DFT results

Q: What does HSE give for the (V_{Ga}–Zn_{Ga}) defect complex in InGaZnO4 in P2/m, No. 10 (an ordered alloy) (remark: v_Ga(-2) can rearrange into a lower defect; v_Ga can rearrange into a lower defect)?
A: The binding energy (positive if they attract) (Zn_Ga(-1) + v_Ga(-2) → Zn_Ga–v_Ga(-3)) is -0.45 eV.